Computed values

Q: What does r2SCAN with half a core hole give for an O atom (neighbours Zn at 1.89 Å (which has 4 O), In at 2.14 Å (6 O), Zn at 2.20 Å (5 O), In at 2.21 Å (6 O)) in am-InGaZnO₄ (pristine, quenched model 3, 1 eV broadening, energies calibrated against the measured ZnO peak) (remark: such values missed their lab check; a learned potential made the glass)?
A: The O K-edge XANES onset energy at σ = 0.25 Mb is 531.52 eV, the centre of gravity of the oxygen K-edge X-ray absorption spectrum over 528–548 eV is 538.58 eV, the X-ray absorption peak energy Ep (O K edge, 1st of 4 peaks) is 533.9 eV, the energy of the 2nd of 4 maxima in the oxygen K-edge X-ray absorption spectrum is 536.4 eV, the energy of the 3rd of 4 peaks in the O K-edge XAS spectrum is 538.0 eV and the O K-edge XANES peak energy (peak 4 of 4) is 540.9 eV.